Compound	Space group	Theory	Density of states within about 0.4 eV of the Fermi energy [states/eV per atom]
La4Ag3Sn	I4/mmm	PBEsol	1.033